[r²SCAN] marcasite-type RuAs2 (Pnnm): gap slope with pressure = 0.0 meV/GPa, calculated gap slope with log volume = -0.01 eV, calculated least direct gap slope with log volume = -1.32 eV, hydrostatic bulk modulus = 161 GPa
[r2SCAN+U] triclinic Zn2FeWO6 (P1): gap slope with pressure = -31.2 meV/GPa, calculated gap slope with log volume = 4.84 eV, calculated least direct gap slope with log volume = 4.82 eV, log moment slope with log volume = 0.05, hydrostatic bulk modulus = 155 GPa